Simulation summary

According to G0W0@ωB97X-D3(BJ)//ωB97X-D3(BJ), gaseous BCl3(OH2) (name: aquatrichloroboron) (remark: not checked against measurements) has a binding energy of occupied level 10 (counted from the highest, with levels of like energy grouped) of 22.0 eV, a binding energy of occupied level 11 (counted from the highest, with levels of like energy grouped) of 24.9 eV, a binding energy of occupied level 12 (counted from the highest, with levels of like energy grouped) of 26.1 eV and a binding energy of occupied level 13 (counted from the highest, with levels of like energy grouped) of 35.8 eV.